Calculated properties

We ran HSE06 on r2SCAN geometries on an O atom (bonded to 3 Ga; 2.92 Å from the defect) at an O vacancy with one H 3.9 Å away (charge +1; as H on metal; the missing O was bonded to 3 Ga; the metals nearest to the vacant site are Ga at 1.8 Å, Ga at 2.1 Å, Ga at 2.4 Å, Ga at 2.9 Å and Ga at 3.2 Å) in a-Ga-Zn-O (cation ratio Ga:Zn = 5:1) (remark: such values missed their lab check; a learned potential made the glass) and found that its quadrupole coupling C_Q of ¹⁷O is 6.77 MHz.
We ran LAK on r2SCAN geometries on an O atom (bonded to 2 In and 2 Zn at 1.97 to 2.21 Å) in amorphous InGaZnO_x (In/Ga/Zn molar ratio 3/2/1) (defect-free quenched configuration #3) (remark: such values missed their lab check; a learned potential made the glass) and found that its quadrupole coupling C_Q of ¹⁷O is 2.69 MHz.
When an O atom (bonded to 4 In; to 3 In without the defect; 3.37 Å from the defect) at interstitial H (charge -1; as a hydroxyl; nearest metals In at 2.5 Å, In at 2.7 Å, In at 2.8 Å, In at 3.2 Å and In at 3.3 Å) in amorphous InGaZnO_x (In/Ga/Zn molar ratio 4/1/1) is calculated with HSE06 on r2SCAN geometries (remark: such values missed their lab check; a learned potential made the glass; metals trap two of the electrons, and in HSE06 such forms are almost never as stable as charge +1; includes a lasting rearrangement of the glass; the sign means little, as η is near 1), the quadrupole coupling C_Q of ¹⁷O is -2.31 MHz.
We ran DFT (r2SCAN) on an O atom (bonded to 2 Ga and 1 Zn; 2.81 Å from the defect) at an O vacancy holding one H (charge -1; as H on metal; the missing O was bonded to 2 Ga and 1 Zn; nearest metals Ga at 1.8 Å, Ga at 1.9 Å, Ga at 3.1 Å, Ga at 3.1 Å and Zn at 3.3 Å) in a-Ga-Zn-O (cation ratio Ga:Zn = 2:1) (remark: such values missed their lab check; a learned potential made the glass; metals trap two of the electrons) and found that its quadrupole coupling C_Q of ¹⁷O is 4.39 MHz and its field-gradient asymmetry η is 0.64.
When an O atom (bonded to 3 In and 1 Zn; 1.81 Å from the defect) at interstitial H (charge -1; as a hydroxyl; nearest metals Zn at 2.3 Å, Zn at 2.4 Å, Zn at 2.5 Å, Zn at 2.6 Å and In at 2.8 Å) in amorphous InGaZnO_x (In/Ga/Zn molar ratio 2/1/3) is calculated with LAK on r2SCAN geometries (remark: such values missed their lab check; a learned potential made the glass; metals trap two of the electrons, and in HSE06 such forms are almost never as stable as charge +1; includes a lasting rearrangement of the glass; the sign means little, as η is near 1), the quadrupole coupling C_Q of ¹⁷O is -1.79 MHz.
When an O atom (bonded to 1 Ga and 2 Zn; 3.40 Å from the defect) at interstitial H (charge -1; as a hydroxyl; nearest metals Zn at 2.6 Å, In at 2.7 Å, In at 3.0 Å, In at 3.1 Å and In at 3.1 Å) in amorphous In-Ga-Zn oxide (In:Ga:Zn = 2:1:1) is calculated with LAK on r2SCAN geometries (remark: such values missed their lab check; a learned potential made the glass; metals trap two of the electrons, and in HSE06 such forms are almost never as stable as charge +1; includes a lasting rearrangement of the glass), the quadrupole coupling C_Q of ¹⁷O is 4.98 MHz.
When an O atom (bonded to 4 Zn; 3.89 Å from the defect) at interstitial H (charge -1; as a hydroxyl; nearest metals Ga at 2.4 Å, Zn at 2.6 Å, Zn at 2.7 Å, Zn at 2.8 Å and Zn at 2.8 Å) in a-Ga-Zn-O (cation ratio Ga:Zn = 1:5) is calculated with DFT (r2SCAN) (remark: such values missed their lab check; a learned potential made the glass; metals trap two of the electrons, and in HSE06 such forms are almost never as stable as charge +1; includes a lasting rearrangement of the glass), the quadrupole coupling C_Q of ¹⁷O is -2.20 MHz and the field-gradient asymmetry η is 0.41.
When an O atom (bonded to 2 In and 1 Ga; 3.72 Å from the defect) at interstitial H (charge +1; as a hydroxyl; nearest metals Ga at 2.4 Å, In at 2.6 Å, In at 2.7 Å, In at 2.8 Å and In at 3.1 Å) in amorphous In-Ga oxide (In:Ga = 3:1) is calculated with LAK on r2SCAN geometries (remark: such values missed their lab check; a learned potential made the glass), the quadrupole coupling C_Q of ¹⁷O is 4.52 MHz.
When an O atom (bonded to 3 In and 1 Zn; 3.13 Å from the defect) at interstitial H (charge -1; as H on metal; nearest metals In at 1.8 Å, Zn at 2.2 Å, In at 2.8 Å, In at 3.2 Å and In at 3.2 Å) in amorphous InGaZnO_x (In/Ga/Zn molar ratio 10/1/1) is calculated with HSE06 on r2SCAN geometries (remark: such values missed their lab check; a learned potential made the glass; usually not the lowest form at this charge; includes a lasting rearrangement of the glass), the quadrupole coupling C_Q of ¹⁷O is 2.97 MHz.
We ran HSE06 on r2SCAN geometries on an O atom (bonded to 2 In and 1 Zn; 1.86 Å from the defect) at interstitial H (charge +1; as a hydroxyl; nearest metals In at 2.5 Å, In at 2.5 Å, In at 2.7 Å, Zn at 3.0 Å and In at 3.3 Å) in amorphous InGaZnO_x (In/Ga/Zn molar ratio 2/1/2) (remark: such values missed their lab check; a learned potential made the glass) and found that its quadrupole coupling C_Q of ¹⁷O is 4.34 MHz.
We ran DFT (r2SCAN) on an O atom (bonded to 3 In and 1 Ga; 2.97 Å from the defect) at interstitial H (charge -1; as a hydroxyl; nearest metals Ga at 2.3 Å, Ga at 2.5 Å, Ga at 2.5 Å, Ga at 2.6 Å and In at 3.0 Å) in a-In-Ga-O (cation ratio In:Ga = 1:2) (remark: such values missed their lab check; a learned potential made the glass; metals trap two of the electrons, and in HSE06 such forms are almost never as stable as charge +1; includes a lasting rearrangement of the glass) and found that its quadrupole coupling C_Q of ¹⁷O is 2.59 MHz and its field-gradient asymmetry η is 0.64.
We ran LAK on r2SCAN geometries on an O atom (bonded to 3 In; to 4 In without the defect; 3.94 Å from the defect) at two interstitial H from a split H2 (charge 0; as one H on metal and a hydroxyl; the metals nearest to either H are In at 1.9 Å, In at 2.1 Å, In at 2.6 Å, In at 2.6 Å and In at 3.1 Å) in amorphous In2O3 (remark: such values missed their lab check; a learned potential made the glass; includes a lasting rearrangement of the glass) and found that its quadrupole coupling C_Q of ¹⁷O is 4.65 MHz.
We ran LAK on r2SCAN geometries on an O atom (bonded to 2 Ga and 1 Zn; 3.25 Å from the defect) at interstitial H (charge -1; as a hydroxyl; nearest metals Zn at 2.5 Å, Ga at 2.5 Å, Zn at 2.6 Å, Ga at 2.7 Å and Zn at 2.8 Å) in amorphous Ga-Zn oxide (Ga:Zn = 1:2) (remark: such values missed their lab check; a learned potential made the glass; it may ionize in a larger cell; metals trap two of the electrons, and in HSE06 such forms are almost never as stable as charge +1) and found that its quadrupole coupling C_Q of ¹⁷O is 3.92 MHz.
We ran LAK on r2SCAN geometries on an O atom (bonded to 1 In, 1 Ga and 1 Zn at 1.84 to 2.12 Å) in amorphous InGaZnO_x (In/Ga/Zn molar ratio 3/1/1) (defect-free quenched configuration #6) (remark: such values missed their lab check; a learned potential made the glass) and found that its quadrupole coupling C_Q of ¹⁷O is 4.36 MHz.
We ran DFT (r2SCAN) on an O atom (bonded to 1 In, 1 Ga and 2 Zn; 3.43 Å from the defect) at interstitial H (charge +1; as a hydroxyl; nearest metals Zn at 2.4 Å, Zn at 2.4 Å, Zn at 2.5 Å, Ga at 2.6 Å and Zn at 2.6 Å) in amorphous InGaZnO_x (In/Ga/Zn molar ratio 1/3/6) (remark: such values missed their lab check; a learned potential made the glass) and found that its quadrupole coupling C_Q of ¹⁷O is 2.59 MHz and its field-gradient asymmetry η is 0.69.
When an O atom (bonded to 1 In, 1 Ga and 2 Zn; 3.78 Å from the defect) at an O vacancy (charge +2; the missing O was bonded to 1 In and 2 Ga; nearest metals Ga at 2.0 Å, In at 2.1 Å, In at 2.8 Å, Ga at 3.0 Å and Ga at 3.1 Å) in InGaZnO<sub>4</sub> (amorphous, quench rate = 270 K/ps) is calculated with DFT (r2SCAN) (remark: such values missed their lab check; a learned potential made the glass), the quadrupole coupling C_Q of ¹⁷O is -1.08 MHz and the field-gradient asymmetry η is 0.73.
When an O atom (bonded to 3 Ga; 2.62 Å from the defect) at an O vacancy (charge +2; the missing O was bonded to 2 Ga and 1 Zn; nearest metals Ga at 2.2 Å, Zn at 2.5 Å, Ga at 2.9 Å, Ga at 3.0 Å and Ga at 3.2 Å) in amorphous InGaZnO_x (In/Ga/Zn molar ratio 1/4/1) is calculated with HSE06 on r2SCAN geometries (remark: such values missed their lab check; a learned potential made the glass; includes a lasting rearrangement of the glass), the quadrupole coupling C_Q of ¹⁷O is 5.82 MHz.
When an O atom (bonded to 3 Ga; 3.88 Å from the defect) at an O vacancy (charge 0; the missing O was bonded to 3 Ga; nearest metals Ga at 1.4 Å, Ga at 1.6 Å, Ga at 2.3 Å, Ga at 3.1 Å and Ga at 3.6 Å) in amorphous Ga2O3 is calculated with DFT (r2SCAN) (remark: such values missed their lab check; a learned potential made the glass), the quadrupole coupling C_Q of ¹⁷O is 6.23 MHz and the field-gradient asymmetry η is 0.15.
When an O atom (bonded to 3 In; 2.57 Å from the defect) at an O vacancy holding one H (charge -1; as H on metal; the missing O was bonded to 3 In; nearest metals In at 1.7 Å, In at 2.0 Å, In at 2.3 Å, In at 2.9 Å and Zn at 3.4 Å) in amorphous In-Zn oxide (In:Zn = 5:1) is calculated with LAK on r2SCAN geometries (remark: such values missed their lab check; a learned potential made the glass; the structure isn't a minimum in HSE06; it may ionize in a larger cell; metals trap two of the electrons, and in HSE06 such forms are almost never as stable as charge +1), the quadrupole coupling C_Q of ¹⁷O is 5.66 MHz.
When an O atom (bonded to 1 In, 1 Ga and 1 Zn at 1.82 to 2.11 Å) in amorphous In-Ga-Zn oxide (In:Ga:Zn = 1:1:2) (defect-free, quenched sample 7) is calculated with r2SCAN with semicore states (remark: such values missed their lab check; a learned potential made the glass), the quadrupole coupling C_Q of ¹⁷O is 4.76 MHz.
When an O atom (bonded to 1 In and 2 Ga; to 1 In, 2 Ga and 1 Zn without the defect; 2.59 Å from the defect) at an O vacancy holding two H (charge +2; as one H on metal and a hydroxyl; the missing O was bonded to 2 In, 1 Ga and 1 Zn; nearest metals Zn at 2.0 Å, In at 2.2 Å, In at 2.3 Å, Ga at 2.5 Å and In at 3.4 Å) in amorphous InGaZnO_x (In/Ga/Zn molar ratio 1/2/1) is calculated with HSE06 on r2SCAN geometries (remark: such values missed their lab check; a learned potential made the glass), the quadrupole coupling C_Q of ¹⁷O is 4.91 MHz.
We ran r2SCAN with semicore states on an O atom (bonded to 1 Ga and 3 Zn at 1.90 to 2.03 Å) in a-Ga-Zn-O (cation ratio Ga:Zn = 1:1) (defect-free quenched configuration #7) (remark: such values missed their lab check; a learned potential made the glass) and found that its quadrupole coupling C_Q of ¹⁷O is -2.60 MHz.
We ran r2SCAN with semicore states on an O atom (bonded to 2 In and 2 Zn at 1.95 to 2.29 Å) in a-In-Zn-O (cation ratio In:Zn = 1:2) (defect-free quenched configuration #6) (remark: such values missed their lab check; a learned potential made the glass) and found that its quadrupole coupling C_Q of ¹⁷O is -1.75 MHz.
When an O atom (bonded to 2 In and 1 Ga; 3.81 Å from the defect) at an O vacancy holding one H (charge +1; as H on metal; the missing O was bonded to 2 In and 1 Ga; nearest metals In at 1.9 Å, Ga at 2.0 Å, In at 2.5 Å, In at 3.4 Å and In at 3.4 Å) in a-In-Ga-O (cation ratio In:Ga = 2:1) is calculated with LAK on r2SCAN geometries (remark: such values missed their lab check; a learned potential made the glass), the quadrupole coupling C_Q of ¹⁷O is 2.90 MHz.
When an O atom (bonded to 2 In and 2 Zn; 3.45 Å from the defect) at an O vacancy (charge +2; the missing O was bonded to 4 In; nearest metals In at 2.3 Å, In at 2.5 Å, In at 2.7 Å, In at 2.8 Å and Zn at 3.1 Å) in a-In-Zn-O (cation ratio In:Zn = 1:1) is calculated with DFT (r2SCAN) (remark: such values missed their lab check; a learned potential made the glass; includes a lasting rearrangement of the glass), the quadrupole coupling C_Q of ¹⁷O is 2.04 MHz and the field-gradient asymmetry η is 0.76.
When an O atom (neighbours Ga at 1.89 Å (which has 4 O), Ga at 2.15 Å (5 O), In at 2.22 Å (5 O), In at 2.38 Å (4 O); 2.68 Å from the defect) at interstitial H (charge -1; as H on metal; nearest metals Ga at 1.7 Å, In at 1.8 Å, Ga at 2.7 Å, In at 3.1 Å and Ga at 3.3 Å) in a-In-Ga-O (cation ratio In:Ga = 1:1) is calculated with HSE06 on r2SCAN geometries (remark: such values missed their lab check; a learned potential made the glass; usually not the lowest form at this charge; includes a lasting rearrangement of the glass), the quadrupole coupling C_Q of ¹⁷O is 2.66 MHz and the field-gradient asymmetry η is 0.48.
We ran LAK on r2SCAN geometries on an O atom (bonded to 2 In and 2 Zn; 2.72 Å from the defect) at an O vacancy with one H 3.6 Å away (charge -1; as H on metal; the missing O was bonded to 3 In and 1 Ga; the metals nearest to the vacant site are Zn at 1.5 Å, Ga at 1.6 Å, In at 2.5 Å, Zn at 2.8 Å and Zn at 3.5 Å) in amorphous In-Ga-Zn oxide (In:Ga:Zn = 3:1:2) (remark: such values missed their lab check; a learned potential made the glass; it may ionize in a larger cell; metals trap two of the electrons, and in HSE06 such forms are almost never as stable as charge +1) and found that its quadrupole coupling C_Q of ¹⁷O is 1.31 MHz.
When an O atom (bonded to 3 Ga; 2.94 Å from the defect) at an O vacancy holding one H (charge +1; as H on metal; the missing O was bonded to 1 In and 2 Ga; nearest metals Ga at 1.7 Å, Ga at 1.8 Å, In at 2.6 Å, Ga at 3.3 Å and In at 3.7 Å) in a-In-Ga-O (cation ratio In:Ga = 1:5) is calculated with HSE06 on r2SCAN geometries (remark: such values missed their lab check; a learned potential made the glass), the quadrupole coupling C_Q of ¹⁷O is 5.05 MHz.
We ran r2SCAN with semicore states on an O atom (bonded to 2 Ga and 1 Zn at 1.83 to 2.09 Å) in amorphous InGaZnO_x (In/Ga/Zn molar ratio 2/3/1) (defect-free quenched configuration #7) (remark: such values missed their lab check; a learned potential made the glass) and found that its quadrupole coupling C_Q of ¹⁷O is 5.15 MHz.
When an O atom (bonded to 4 Zn; 3.39 Å from the defect) at an O vacancy holding one H (charge -1; as H on metal; the missing O was bonded to 2 In and 2 Zn; nearest metals Zn at 2.1 Å, In at 2.2 Å, In at 2.3 Å, Zn at 2.8 Å and Zn at 3.0 Å) in amorphous In-Zn oxide (In:Zn = 1:3) is calculated with HSE06 on r2SCAN geometries (remark: such values missed their lab check; a learned potential made the glass; it may ionize in a larger cell; metals trap two of the electrons, and in HSE06 such forms are almost never as stable as charge +1), the quadrupole coupling C_Q of ¹⁷O is 2.47 MHz.
We ran LAK on r2SCAN geometries on an O atom (bonded to 3 In and 1 Zn at 2.04 to 2.36 Å) in amorphous InGaZnO_x (In/Ga/Zn molar ratio 5/1/6) (defect-free quenched configuration #7) (remark: such values missed their lab check; a learned potential made the glass; the sign means little, as η is near 1) and found that its quadrupole coupling C_Q of ¹⁷O is 2.31 MHz.